Simulation summary

We ran HSE06 on the nitrogen vacancy with an added hydrogen atom near the interface of Al₂SiO₅ deposited on GaN(0001) (0.8 Å into the GaN from interface 2, the N face, (000-1), of GaN against Al2SiO5) (remark: one site in one model; this method missed its lab check) and found that its isotropic HFCC (69Ga) of the atom with the largest spin population, charge state +1 is 854.0 MHz. We ran HSE06 on an oxygen vacancy close to the interface between amorphous SiO₂ and (-201) β-Ga₂O₃ (3.0 Å into the β-Ga2O3 from interface 2, at a site bonded to 4 Ga) (remark: one site in one model; this method missed its lab check) and found that its isotropic HFCC (69Ga) of the atom with the largest spin population, charge state +1 is 1195.4 MHz.